DFT results

- PbTi2F10 [P-1]: r2SCAN average volume per atom 13.6 Å^3/atom
- ZrMnGe [Pnma]: r2SCAN ΔHf -0.71 eV per atom
- K2Al2Sb2O7 [P-3m1]: HSE06 calculated smallest direct gap 4.77 eV
- Cs5Ag2F8 [C2/m]: PBE total magnetic moment per atom 0.07 μB/atom
- rubidium bromide [P63/mmc]: r2SCAN+rVV10 mass per unit volume 2.74 g/cc, formation energy ΔEcp relative to the most competing phases 94 meV/atom, energy of cohesion 3.05 eV per atom; vs expt.: RbBr (Fm-3m): density 3.358 g/cm³ (273 K), cohesive energy 3.05 eV per atom
- ScZr2Ni4Al2Si2 [Immm]: PBE average volume per atom 15.0 Å^3/atom
- Ta5NiP2 [Ima2]: r2SCAN ΔHf -0.69 eV per atom
- rubidium tribromide [P4/mmm]: r2SCAN+rVV10 total magnetic moment per atom 0.00 μB/atom
- LiNi2AlO6 [P-31m], spin-unpolarized: r2SCAN average volume per atom 10.3 Å^3/atom
- Tl2TeBr6 [I4/m]: r2SCAN+rVV10 ΔHf -0.68 eV per atom
- Cs2GeClF5 [I4mm]: r2SCAN+rVV10 calculated E_gap 5.44 eV
- ScMn2Fe4Ga2Ge2Si2 [Immm]: r2SCAN maximum local moment m_max 2.39 μB, μ0M 0.00 T, magnitude of the spin polarization at the Fermi level 0.0 %, E(lowest non-FM order) − E(FM) -16.3 meV per magnetic atom